Computed values

Q: What does r²SCAN+rVV10 give for SiMe3(NHSiMe3) adsorbed on a free monolayer of WSe2 (coverage 0.66 per nm², intact)?
A: The smallest interatomic distance between non-bonded adsorbate H and surface Se atoms is 2.96 Å.